First-principles data

compound & space group & measured & theory & result \\
\hline
Li$_2$SrPbO$_4$ & I-42m, No. 121 & - & DFT (r2SCAN) & electron mass (in the ab plane) 0.69 m_e; electron mass (along c) 0.45 m_e \\
Ga2Te3 & P21/c & Ga2Te3 (α, cubic, F-43m): electron mass 0.39 m_e & r²SCAN+rVV10 & electron mass (at 11° from c) 0.86 m_e; electron mass (at 11° from the normal to the bc plane) 0.92 m_e; electron mass (along b) 1.5 m_e \\